We ran rMS-RPBEl on Au-site Pd (Pd_Au) in cubic AgAuCa2 in Fm-3m, #225 (1 out of 8) and found that its density of states N(E) averaged over approximately EF ± 0.4 eV is 0.591 states/eV per atom.
When Ti5Nb2Au in I4/mmm is calculated with r2SCAN+SOC, the density of states N(E) averaged over approximately EF ± 0.4 eV is 1.413 states/eV per atom.
When tetragonal Mn2LaBSi2 in P4/mmm, #123 is calculated with r2SCAN meta-GGA, the density of states N(E) averaged over approximately EF ± 0.4 eV is 0.404 states/eV per atom, the spin polarization P close to the Fermi level is -7.30 % and the largest on-site spin moment is 2.566 Bohr magnetons.
We ran HSE06 hybrid DFT on monoclinic Ag2Co2Ru5Nb3 in Pm, #6 and found that its density of states N(E) averaged over approximately EF ± 0.4 eV is 0.435 states/eV per atom, its spin polarization P close to the Fermi level is -4.30 % and its largest on-site spin moment is 1.980 Bohr magnetons.
We ran MS0 on Y substituting for Ca in Ca2CuO3 in Immm (10% Y) and found that its density of states N(E) averaged over approximately EF ± 0.4 eV is 0.174 states/eV per atom.
When tetragonal Mo2TaTi in P4/mmm, #123 is calculated with BEEF-vdW, the density of states N(E) averaged over approximately EF ± 0.4 eV is 1.221 states/eV per atom.
We ran r2SCAN meta-GGA on orthorhombic RhGdSi in Pnma, #62 and found that its density of states N(E) averaged over approximately EF ± 0.4 eV is 0.465 states/eV per atom, its spin polarization P close to the Fermi level is 2.03 % and its largest on-site spin moment is 6.857 Bohr magnetons.
We ran optB86b-vdW on hexagonal SnInAg6 in P-6m2, #187 (remark: doubtful) and found that its density of states N(E) averaged over approximately EF ± 0.4 eV is 0.261 states/eV per atom.
When a neutral yttrium-on-manganese antisite defect in YMnSi in Pnma, No. 62 (calculated in a cell of 24 atoms) is calculated with HSE06 hybrid DFT, the density of states N(E) averaged over approximately EF ± 0.4 eV is 0.452 states/eV per atom, the spin polarization P close to the Fermi level is -2.12 %, the M_tot per cell is 6.294 Bohr magnetons and the largest on-site spin moment is 4.187 Bohr magnetons.
When Fe-site Ag (Ag_Fe) in B2 iron monosilicide (12.5% Ag substitution) is calculated with r2SCAN+SOC (remark: doubtful), the density of states N(E) averaged over approximately EF ± 0.4 eV is 0.481 states/eV per atom.
When Cr substituting for Mn in MnTe2 in Cmcm (1 in 8) is calculated with HSE06 hybrid DFT, the density of states N(E) averaged over approximately EF ± 0.4 eV is 0.259 states/eV per atom, the spin polarization P close to the Fermi level is -3.13 %, the M_tot per cell is 0.392 Bohr magnetons and the largest on-site spin moment is 4.080 Bohr magnetons.
When Se-site I (I_Se) (next to 1 Ca and 3 Mo) in Chevrel phase Mo6CaSe8 (1 out of 16) is calculated with N12, the density of states N(E) averaged over approximately EF ± 0.4 eV is 0.398 states/eV per atom.
We ran AM05 on cubic Sc4As3Se in Pm-3m, #221 and found that its density of states N(E) averaged over approximately EF ± 0.4 eV is 0.267 states/eV per atom.
When tetragonal Ru2MoTi3 in P4/mmm, #123 is calculated with HISS, the density of states N(E) averaged over approximately EF ± 0.4 eV is 0.534 states/eV per atom.
When Nb2CoAl3 in P63/mmc is calculated with r2SCAN meta-GGA, the density of states N(E) averaged over approximately EF ± 0.4 eV is 0.662 states/eV per atom.
We ran optB88-vdW on Ti substituting for Zr (14-fold site) in Zr3AlN in Cmcm (1 in 18) and found that its density of states N(E) averaged over approximately EF ± 0.4 eV is 0.650 states/eV per atom.
We ran r2SCAN meta-GGA on Au-site Zn (Zn_Au) in cubic AuCo4Sc in F-43m, #216 (1 out of 4) and found that its density of states N(E) averaged over approximately EF ± 0.4 eV is 0.886 states/eV per atom, its spin polarization P close to the Fermi level is -59.94 %, its M_tot per cell is 24.42 Bohr magnetons and its largest on-site spin moment is 1.760 Bohr magnetons.
We ran v2-sregTM on O-site N (N_O) in rhombohedral gadolinium nickelate in R-3c, #167 (16.7% N substitution) and found that its density of states N(E) averaged over approximately EF ± 0.4 eV is 0.274 states/eV per atom, its spin polarization P close to the Fermi level is 33.05 %, its M_tot per cell is 14.99 Bohr magnetons and its largest on-site spin moment is 6.790 Bohr magnetons.
When monoclinic Ti2Zr3N5 in C2/m, #12 is calculated with HSE06 hybrid DFT, the density of states N(E) averaged over approximately EF ± 0.4 eV is 0.302 states/eV per atom.
When trigonal PtSSe in P3m1, #156 is calculated with rev-vdW-DF2, the density of states N(E) averaged over approximately EF ± 0.4 eV is 0.223 states/eV per atom.
When Hf2Ta3VC6 in P3m1 is calculated with HSE06 hybrid DFT, the density of states N(E) averaged over approximately EF ± 0.4 eV is 0.234 states/eV per atom.
When tetragonal CuSrAs in I41md, #109 is calculated with GGA-PBEsol, the density of states N(E) averaged over approximately EF ± 0.4 eV is 0.252 states/eV per atom.
When Si-site Ga (Ga_Si) in cubic PtCaSi in P213, #198 (1 out of 16) is calculated with GGA-PBEsol, the density of states N(E) averaged over approximately EF ± 0.4 eV is 0.315 states/eV per atom.
When a neutral Ga vacancy (V_Ga) in hexagonal Ga2CuTi6 in P-62m, #189 (27-atom supercell) is calculated with TM, the density of states N(E) averaged over approximately EF ± 0.4 eV is 1.393 states/eV per atom.
We ran HSEsol on rhombohedral Ni7Ca3Si2 in R-3m, #166 and found that its density of states N(E) averaged over approximately EF ± 0.4 eV is 0.351 states/eV per atom.
When Rh-site Ir (Ir_Rh) in tetragonal Rh2BaP2 in I4/mmm, #139 (1 out of 10) is calculated with r2SCAN meta-GGA, the density of states N(E) averaged over approximately EF ± 0.4 eV is 0.632 states/eV per atom.
When a neutral Se vacancy (V_Se) in tetragonal Fe2Na2OSe2 in I4/mmm, #139 (35-atom supercell) is calculated with r2SCAN meta-GGA, the density of states N(E) averaged over approximately EF ± 0.4 eV is 0.239 states/eV per atom, the spin polarization P close to the Fermi level is -91.25 %, the M_tot per cell is 38 Bohr magnetons and the largest on-site spin moment is 3.432 Bohr magnetons.
We ran r2SCAN+SOC on tetragonal Ru2SrBGe2 in P4/mmm, #123 and found that its density of states N(E) averaged over approximately EF ± 0.4 eV is 0.367 states/eV per atom.
We ran GGA-PBEsol on Nb-site Hf (Hf_Nb) (site 2 of 4) in trigonal MoNb4CN4 in P3m1, #156 (1 out of 16) and found that its density of states N(E) averaged over approximately EF ± 0.4 eV is 0.230 states/eV per atom.
We ran r2SCAN meta-GGA on a neutral interstitial C atom (C_i) in rhombohedral AuPt3 in R-3m, #166 (36-atom supercell) and found that its density of states N(E) averaged over approximately EF ± 0.4 eV is 0.995 states/eV per atom.
When tetragonal In4AuRh5 in P4/mmm, #123 is calculated with r2SCAN meta-GGA, the density of states N(E) averaged over approximately EF ± 0.4 eV is 0.496 states/eV per atom.
When Br substituting for Te (site 6 of 6) in HfMo3Se2Te6 in P3m1 (1 in 24) is calculated with r2SCAN meta-GGA, the density of states N(E) averaged over approximately EF ± 0.4 eV is 0.209 states/eV per atom.